Simulation summary

With transition-state theory on optB88-vdW//r2SCAN+rVV10, we obtain for the reaction Hthd → thd* + H* (by O-H scission; Hthd = 2,2,6,6-tetramethyl-3,5-heptanedione (enol)) on amorphous HfO2 with 6.7 OH per 100 Å² of surface (10 Pa gas pressure, 2.39 nm² cell) (remark: r2SCAN+rVV10 missed its lab check on sticking probabilities; a lower path may exist; an unconfirmed saddle; one patch of a glass that a learned potential made; other bonds change too; with estimated vibrations) a lg(k/s⁻¹) for the reaction starting from the adsorbed state, 250 °C of 12.8.